Relaxed structures from a DFT study of Rh(CH2CHCH2)(CO) adsorbed on Al/Rh-terminated RhAl(110) precovered with 4.0 Al(CH3) per nm²

They can include metastable forms and reference structures, such as a clean host or a free molecule. Learned potentials proposed many of the starting structures, and made any amorphous part.

A slab (Al36C8H17ORh33), relaxed in rev-vdW-DF2 with the first 32 atoms held:
95
Lattice="10.3569 0 0 -3.4523 9.7646 0 0 0 25" pbc="T T F"
Rh 0.863 1.221 6
Al 3.452 1.221 6
Rh 6.042 1.221 6
Al 8.631 1.221 6
Al 0 3.662 6
Rh 2.589 3.662 6
Al 5.178 3.662 6
Rh 7.768 3.662 6
Rh -0.863 6.103 6
Al 1.726 6.103 6
Rh 4.315 6.103 6
Al 6.905 6.103 6
Al -1.726 8.544 6
Rh 0.863 8.544 6
Al 3.452 8.544 6
Rh 6.042 8.544 6
Al 0 0 8.114
Rh 2.589 0 8.114
Al 5.178 0 8.114
Rh 7.768 0 8.114
Rh -0.863 2.441 8.114
Al 1.726 2.441 8.114
Rh 4.315 2.441 8.114
Al 6.905 2.441 8.114
Al -1.726 4.882 8.114
Rh 0.863 4.882 8.114
Al 3.452 4.882 8.114
Rh 6.042 4.882 8.114
Rh -2.589 7.324 8.114
Al 0 7.324 8.114
Rh 2.589 7.324 8.114
Al 5.179 7.324 8.114
Rh 0.855 1.237 10.196
Al 3.459 1.238 10.224
Rh 6.07 1.183 10.206
Al 0 3.663 10.237
Rh 2.559 3.687 10.214
Al 5.166 3.652 10.235
Rh 7.766 3.666 10.188
Rh -0.872 6.096 10.236
Al 1.73 6.101 10.225
Rh 4.323 6.099 10.205
Rh 0.862 8.545 10.185
Al -1.731 8.552 10.232
Rh 6.042 8.55 10.241
Al 8.624 1.215 10.268
Al 6.901 6.104 10.251
Al 3.466 8.562 10.271
Rh 4.296 2.421 12.242
Al -0.022 0.072 12.345
Al 6.825 2.423 12.263
Rh -0.818 2.497 12.311
Rh 6.058 4.93 12.319
Al -0.005 7.332 12.304
Rh 2.555 7.284 12.282
Rh -0.887 9.749 12.284
Al 1.77 2.4 12.425
Al 3.518 4.842 12.409
Al -1.705 4.914 12.383
Rh 0.894 4.884 12.439
Al 5.134 7.327 12.358
Rh -2.602 7.36 12.444
Al 1.66 9.732 12.442
Rh 7.745 0.012 12.512
Rh 7.688 3.389 14.298
Al 1.772 6.242 14.308
Al -1.592 8.69 14.306
Al -0.102 3.576 14.441
Al 6.967 5.936 14.411
C 4.667 9.142 14.616
H 4.053 8.253 14.784
H 5.725 9.003 14.851
C 7.549 0.614 14.979
H 6.465 0.648 15.139
H 9.41 1.462 15.535
C 8.342 1.714 15.531
C 6.298 3.566 15.552
C 0.903 3.236 16.117
H 1.9 3.701 16.109
H 1.065 2.152 16.241
C 6.417 6.524 16.226
C 1.85 6.593 16.239
C -1.363 8.863 16.25
O 5.448 3.474 16.334
H 5.373 6.215 16.404
H 6.473 7.61 16.372
H 1.961 7.676 16.419
H -0.478 9.487 16.455
H 8.023 1.965 16.551
H 2.717 6.089 16.698
H -2.231 9.359 16.716
H 0.951 6.249 16.773
H -1.232 7.893 16.753
H 0.368 3.592 17.012
H 7.032 6.05 17.008

A slab (Al36C8H17ORh33), relaxed in rev-vdW-DF2 with the first 32 atoms held:
95
Lattice="10.3569 0 0 -3.4523 9.7646 0 0 0 25" pbc="T T F"
Rh 0.863 1.221 6
Al 3.452 1.221 6
Rh 6.042 1.221 6
Al 8.631 1.221 6
Al 0 3.662 6
Rh 2.589 3.662 6
Al 5.178 3.662 6
Rh 7.768 3.662 6
Rh -0.863 6.103 6
Al 1.726 6.103 6
Rh 4.315 6.103 6
Al 6.905 6.103 6
Al -1.726 8.544 6
Rh 0.863 8.544 6
Al 3.452 8.544 6
Rh 6.042 8.544 6
Al 0 0 8.114
Rh 2.589 0 8.114
Al 5.178 0 8.114
Rh 7.768 0 8.114
Rh -0.863 2.441 8.114
Al 1.726 2.441 8.114
Rh 4.315 2.441 8.114
Al 6.905 2.441 8.114
Al -1.726 4.882 8.114
Rh 0.863 4.882 8.114
Al 3.452 4.882 8.114
Rh 6.042 4.882 8.114
Rh -2.589 7.324 8.114
Al 0 7.324 8.114
Rh 2.589 7.324 8.114
Al 5.179 7.324 8.114
Rh 0.871 1.214 10.232
Rh 6.035 1.22 10.178
Al 8.645 1.226 10.25
Al 0 3.649 10.246
Rh 2.586 3.662 10.196
Al 5.185 3.662 10.22
Rh 7.762 3.666 10.229
Rh -0.866 6.11 10.18
Al 1.724 6.113 10.224
Rh 4.315 6.105 10.239
Al 6.907 6.098 10.223
Rh 0.868 8.539 10.233
Al 3.443 8.544 10.224
Rh 6.042 8.545 10.198
Al 3.427 1.208 10.274
Al -1.724 8.57 10.276
Al 5.128 0.06 12.348
Rh 4.367 2.501 12.283
Al -1.659 4.871 12.346
Al 3.457 4.891 12.331
Rh 0.893 4.958 12.279
Al 5.174 7.317 12.34
Rh 7.731 7.251 12.294
Rh 4.259 9.715 12.278
Al 6.938 2.38 12.353
Al 1.795 2.53 12.432
Rh 9.455 2.48 12.365
Al -0.075 7.356 12.356
Al 6.842 9.669 12.442
Rh 2.593 0.007 12.471
Rh 6.058 4.868 12.458
Rh 2.568 7.341 12.465
Rh 0.688 1.369 14.225
Al 5.132 3.514 14.322
Al 1.621 5.982 14.322
Al 7.047 6.163 14.329
Al 3.519 8.701 14.321
C 9.483 2.42 14.563
C -0.409 9.536 14.668
H 0.02 8.53 14.8
H 3.789 0.533 14.927
O 8.706 2.863 15.341
C -1.651 9.695 15.436
H -2.287 8.804 15.495
C 1.468 1.029 16.244
C 5.076 3.299 16.271
C 1.505 5.798 16.271
C 7.231 6.227 16.282
C 3.598 8.887 16.271
H 2.195 1.824 16.435
H 0.836 4.961 16.528
H 4.278 9.71 16.543
H 4.378 2.499 16.563
H 6.079 3.02 16.634
H -2.206 6.762 16.572
H 7.285 5.213 16.705
H 2.492 5.593 16.718
H 1.113 6.712 16.748
H 2.601 9.122 16.682
H 4.777 4.221 16.794
H 6.383 6.749 16.756
H 3.948 7.969 16.769
H 0.652 0.945 16.963

A slab (Al36C8H17ORh33), relaxed in rev-vdW-DF2 with the first 32 atoms held:
95
Lattice="10.3569 0 0 -3.4523 9.7646 0 0 0 25" pbc="T T F"
Rh 0.863 1.221 6
Al 3.452 1.221 6
Rh 6.042 1.221 6
Al 8.631 1.221 6
Al 0 3.662 6
Rh 2.589 3.662 6
Al 5.178 3.662 6
Rh 7.768 3.662 6
Rh -0.863 6.103 6
Al 1.726 6.103 6
Rh 4.315 6.103 6
Al 6.905 6.103 6
Al -1.726 8.544 6
Rh 0.863 8.544 6
Al 3.452 8.544 6
Rh 6.042 8.544 6
Al 0 0 8.114
Rh 2.589 0 8.114
Al 5.178 0 8.114
Rh 7.768 0 8.114
Rh -0.863 2.441 8.114
Al 1.726 2.441 8.114
Rh 4.315 2.441 8.114
Al 6.905 2.441 8.114
Al -1.726 4.882 8.114
Rh 0.863 4.882 8.114
Al 3.452 4.882 8.114
Rh 6.042 4.882 8.114
Rh -2.589 7.324 8.114
Al 0 7.324 8.114
Rh 2.589 7.324 8.114
Al 5.179 7.324 8.114
Rh 0.871 1.214 10.232
Rh 6.035 1.22 10.179
Al 8.645 1.226 10.25
Al 0 3.649 10.246
Rh 2.586 3.662 10.196
Al 5.184 3.662 10.22
Rh 7.762 3.666 10.229
Rh -0.866 6.11 10.18
Al 1.724 6.113 10.224
Rh 4.314 6.105 10.239
Al 6.907 6.098 10.223
Rh 0.868 8.539 10.233
Al 3.443 8.543 10.225
Rh 6.042 8.545 10.199
Al 3.427 1.207 10.274
Al -1.724 8.57 10.276
Al 5.128 0.06 12.348
Rh 4.367 2.501 12.283
Al -1.659 4.871 12.346
Al 3.457 4.891 12.331
Rh 0.893 4.957 12.278
Al 5.175 7.316 12.34
Rh 7.731 7.251 12.294
Rh 4.259 9.714 12.279
Al 6.938 2.38 12.353
Al 1.795 2.53 12.431
Rh 9.456 2.48 12.365
Al -0.075 7.355 12.355
Al 6.842 9.669 12.442
Rh 2.593 0.006 12.471
Rh 6.058 4.867 12.459
Rh 2.567 7.34 12.465
Rh 0.689 1.369 14.225
Al 5.133 3.513 14.322
Al 1.618 5.982 14.322
Al 7.047 6.162 14.329
Al 3.521 8.698 14.321
C 9.484 2.422 14.563
C -0.41 9.535 14.668
H 0.017 8.529 14.8
H 3.789 0.531 14.927
O 8.709 2.868 15.341
C -1.652 9.696 15.437
H -2.288 8.806 15.498
C 1.47 1.032 16.244
C 5.08 3.291 16.27
C 1.494 5.798 16.27
C 7.23 6.227 16.282
C 3.609 8.874 16.272
H 2.198 1.826 16.433
H 0.793 4.987 16.524
H 4.322 9.669 16.547
H 4.388 2.485 16.56
H 6.086 3.018 16.631
H -2.207 6.759 16.572
H 7.28 5.213 16.706
H 2.472 5.55 16.716
H 2.623 9.148 16.684
H 4.775 4.209 16.797
H 1.14 6.724 16.751
H 6.382 6.752 16.755
H 3.922 7.941 16.767
H 0.655 0.949 16.965

A slab (Al36C8H17ORh33), relaxed in rev-vdW-DF2 with the first 32 atoms held:
95
Lattice="10.3569 0 0 -3.4523 9.7646 0 0 0 25" pbc="T T F"
Rh 0.863 1.221 6
Al 3.452 1.221 6
Rh 6.042 1.221 6
Al 8.631 1.221 6
Al 0 3.662 6
Rh 2.589 3.662 6
Al 5.178 3.662 6
Rh 7.768 3.662 6
Rh -0.863 6.103 6
Al 1.726 6.103 6
Rh 4.315 6.103 6
Al 6.905 6.103 6
Al -1.726 8.544 6
Rh 0.863 8.544 6
Al 3.452 8.544 6
Rh 6.042 8.544 6
Al 0 0 8.114
Rh 2.589 0 8.114
Al 5.178 0 8.114
Rh 7.768 0 8.114
Rh -0.863 2.441 8.114
Al 1.726 2.441 8.114
Rh 4.315 2.441 8.114
Al 6.905 2.441 8.114
Al -1.726 4.882 8.114
Rh 0.863 4.882 8.114
Al 3.452 4.882 8.114
Rh 6.042 4.882 8.114
Rh -2.589 7.324 8.114
Al 0 7.324 8.114
Rh 2.589 7.324 8.114
Al 5.179 7.324 8.114
Rh 0.865 1.219 10.2
Rh 6.045 1.218 10.244
Al 8.618 1.219 10.228
Al 0.011 3.656 10.24
Rh 2.563 3.677 10.208
Rh 7.764 3.659 10.184
Rh -0.858 6.099 10.245
Al 1.736 6.093 10.237
Rh 4.319 6.1 10.197
Al 6.913 6.101 10.227
Al -1.722 8.539 10.227
Rh 0.864 8.55 10.183
Rh 6.041 8.546 10.237
Al 3.45 8.558 10.227
Al 3.449 1.251 10.257
Al 5.15 3.655 10.254
Rh 9.449 2.389 12.278
Rh 4.284 2.471 12.324
Rh 6.096 4.931 12.294
Al 0.077 7.314 12.337
Al 5.181 7.333 12.325
Rh 2.624 7.381 12.274
Rh -0.889 9.702 12.295
Al 6.902 9.755 12.337
Al 5.093 0.04 12.378
Al 6.842 2.51 12.382
Al -1.693 4.816 12.354
Rh 0.855 4.893 12.392
Rh 7.74 0.019 12.484
Al 1.674 2.327 12.482
Al 3.543 4.961 12.455
Rh -2.569 7.311 12.456
Al 8.701 1.384 14.322
Rh 2.412 3.771 14.33
Al 6.839 5.981 14.322
Al 3.308 8.426 14.321
Al -1.562 8.609 14.324
C 0.806 4.954 14.437
H 4.613 1.873 14.987
O 0.126 5.491 15.252
C 4.134 2.769 15.383
H 4.801 3.615 15.562
C 2.928 2.641 16.113
H 2.431 1.67 16.173
C 8.78 1.564 16.277
C 6.711 5.882 16.281
C 3.127 8.27 16.269
C -1.347 8.665 16.277
C 2.251 3.802 16.528
H 2.339 7.54 16.515
H -0.43 9.213 16.546
H 9.474 2.372 16.558
H 5.852 5.275 16.609
H 7.787 1.816 16.688
H 2.808 4.719 16.747
H 7.626 5.415 16.687
H 6.619 6.877 16.744
H -1.259 7.646 16.684
H 4.066 7.924 16.734
H 2.863 9.231 16.74
H 9.111 0.636 16.771
H -2.195 9.159 16.781
H 1.261 3.733 16.98

A slab (Al36C4H12Rh32), relaxed in rev-vdW-DF2 with the first 32 atoms held:
84
Lattice="10.3569 0 0 -3.4523 9.7646 0 0 0 25" pbc="T T F"
Rh 0.863 1.221 6
Al 3.452 1.221 6
Rh 6.042 1.221 6
Al 8.631 1.221 6
Al 0 3.662 6
Rh 2.589 3.662 6
Al 5.178 3.662 6
Rh 7.768 3.662 6
Rh -0.863 6.103 6
Al 1.726 6.103 6
Rh 4.315 6.103 6
Al 6.905 6.103 6
Al -1.726 8.544 6
Rh 0.863 8.544 6
Al 3.452 8.544 6
Rh 6.042 8.544 6
Al 0 0 8.114
Rh 2.589 0 8.114
Al 5.178 0 8.114
Rh 7.768 0 8.114
Rh -0.863 2.441 8.114
Al 1.726 2.441 8.114
Rh 4.315 2.441 8.114
Al 6.905 2.441 8.114
Al -1.726 4.882 8.114
Rh 0.863 4.882 8.114
Al 3.452 4.882 8.114
Rh 6.042 4.882 8.114
Rh -2.589 7.324 8.114
Al 0 7.324 8.114
Rh 2.589 7.324 8.114
Al 5.179 7.324 8.114
Rh 0.864 1.222 10.193
Al 3.459 1.246 10.244
Rh 6.07 1.2 10.218
Al 8.627 1.227 10.242
Al 5.157 3.647 10.245
Al 0.021 3.676 10.245
Rh 2.589 3.662 10.186
Rh 7.768 3.662 10.197
Rh -0.892 6.123 10.218
Al 1.72 6.078 10.244
Rh 4.315 6.102 10.193
Al 6.908 6.096 10.242
Al -1.719 8.543 10.242
Rh 0.863 8.544 10.197
Al 3.445 8.545 10.242
Rh 6.042 8.544 10.231
Al 0.004 0.005 12.326
Rh 9.474 2.406 12.3
Rh 4.285 2.463 12.276
Rh 0.893 4.861 12.276
Rh 6.061 4.918 12.3
Al 5.174 7.318 12.326
Rh 2.616 7.354 12.3
Rh -0.89 9.735 12.3
Al 5.097 0.044 12.395
Al 6.837 2.503 12.397
Al -1.658 4.82 12.397
Al 0.081 7.279 12.395
Rh 7.749 0.013 12.474
Al 1.711 2.42 12.509
Al 3.467 4.904 12.509
Rh -2.57 7.31 12.474
Al 8.708 1.383 14.326
Al 6.827 5.941 14.326
Al 3.316 8.421 14.326
Al -1.591 8.668 14.326
C 8.783 1.529 16.282
C 6.752 5.797 16.282
C 3.212 8.299 16.282
C -1.491 8.792 16.282
H -0.778 2.228 16.582
H 5.962 5.09 16.583
H 2.49 7.521 16.576
H -0.771 9.571 16.577
H 7.828 1.918 16.672
H 7.71 5.418 16.675
H -1.175 7.84 16.736
H 4.188 8.035 16.721
H -2.469 9.057 16.718
H 2.895 9.253 16.733
H 8.968 0.562 16.775
H 6.556 6.763 16.772
